Calculated properties

Formula  Space group  Case  Functional  Remark  Result  experiment
MgAs2  I4122  at 1 GPa  mBEEF  -  calculated smallest direct gap 1.474 eV  -
tetragonal ordered Ge0.375Si0.625  P-4m2, no. 115  (110) plane strained biaxially by +1.2%  r2SCAN  -  calculated smallest direct gap 0.803 eV  -
SiSe2  I-42d  at 3 GPa  r2SCAN  -  calculated smallest direct gap 2.473 eV  -
rhombohedral Mg2CdHg4S7  R3m, no. 160  -  r2SCAN+D4+SOC  -  calculated smallest direct gap 0.515 eV  -
MgCrO4  P21/c  on the lattice of MgMoO4  GAM  -  calculated smallest direct gap 2.520 eV  -
CdSiAsP  I212121  on the lattice of ZnSiAsP  r2SCAN+rVV10  -  calculated smallest direct gap 1.599 eV  -
orthorhombic Ba3CdO4  Cmmm, no. 65  in the unit cell of Ba3SrO4  HSE06  -  calculated smallest direct gap 2.880 eV  -
CdI2-type SiS2  P-3m1, no. 164  [11-20]–[0001] shear strain: +3.6%  DD-r2SCANH  -  calculated smallest direct gap 3.120 eV  -
SrCaF4  P4/mmm  -  LDA  -  calculated smallest direct gap 6.984 eV  -
zincblende BeTe  -  -  LDA  -  calculated smallest direct gap 3.573 eV  smallest direct gap 4.1 eV (zinc blende, 300 K, optical reflection)
BaCaCdO3  Cmcm  -  HSE06  -  calculated smallest direct gap 3.453 eV  -
monoclinic InAlB2N4  Pm, no. 6  under uniaxial strain of -2.25% in the [001] direction, other dimensions fixed  HSE06  -  calculated smallest direct gap 3.737 eV  -
rhombohedral LaRhF6  R-3, no. 148  in the unit cell of YRhF6  DSH  -  calculated smallest direct gap 8.340 eV  -
orthorhombic In2O3  Pnnm, no. 58  -  PBEsol  -  calculated smallest direct gap 0.742 eV  In2O3 (Ia-3): band gap 2.7 eV
tetragonal HgI  I4/mmm, no. 139  -  SCAN0  -  calculated smallest direct gap 3.132 eV  -
trigonal CaBiAsO6  P312, no. 149  -  DD-r2SCANH  -  calculated smallest direct gap 4.458 eV  -
Zn2PbO4  Fd-3m  -  HSEsol+SOC  -  calculated smallest direct gap 1.128 eV  -
tetragonal BiCuSeO  P4/nmm, no. 129  (001)-plane biaxial strain: +1.5%, cell clamped out of plane  LDA  doubtful: the gap is so narrow that the bands may be crossed or inverted  calculated smallest direct gap 0.094 eV  -
monoclinic Ag3P11  Cm, no. 8  -  r2SCAN  -  calculated smallest direct gap 1.388 eV  -
tetragonal GeSe2  I-42d, no. 122  (110)-plane biaxial strain: +3%, cell clamped out of plane  HSE06  -  calculated smallest direct gap 2.751 eV  unstrained GeSe2 (P21/c): band gap 2.5 eV (crystalline)
tetragonal AlB4N5  I-4m2, no. 119  at 10 GPa  TM  -  calculated smallest direct gap 3.680 eV  -
MgSc2HfO6  R-3  -  HSEsol  -  calculated smallest direct gap 6.540 eV; hole mass (harmonic mean over directions) 2.654 m_e; shear modulus (Hill average) 78.78 GPa; Young's modulus (Hill average) 196.8 GPa; elastic constant C11 373.9 GPa; elastic constant C12 125.6 GPa  -
cubic CsRbO  F-43m, no. 216  -  HSE06  -  calculated smallest direct gap 3.425 eV; hole mass (harmonic mean over directions) 2.645 m_e; elastic constant C11 65.17 GPa; elastic constant C12 9.28 GPa; elastic constant C44 -0.50 GPa  -
LiCa2PSe  P4/mmm  -4.5% biaxial strain in the (001) plane  GW (G0W0 from r2SCAN)  -  calculated smallest direct gap 2.623 eV  -